RPA@r2SCAN run on Li₂HfZr₃N₆ (space group Cm) finished: ΔH_mix relative to LiHf₂N₃ (P3̄m1) and LiZr₂N₃ (P3̄m1) = 6.664 meV per atom